First-principles data

Cd4Zn4S3Se5 (P3m1, No. 156) was studied in MS-B86bl, where its calculated largest gap near E_F equals 1.139 eV and its calculated energy gap between occupied and unoccupied states equals 1.139 eV.